Calculations on a (10-11)-oriented surface of Al3Ta5C (P6_3/mcm) (outermost layer TaAl, subsurface TaAl and TaAl) with r²SCAN yield a WF of 4.02 eV.

With r²SCAN, we obtain for a random alloy of Ca0.25Y0.75Mn2Ge2 (I4/mmm) a mixing energy of 4.1 meV/atom, an interaction parameter of mixing Ω_mix of 0.108 eV per shared site, a net spin magnetic moment per atom of 0.00 μ_B/atom, a ρ of 6.03 g/cm^3 and a (V − V_Vegard)/V_Vegard of -0.1 %.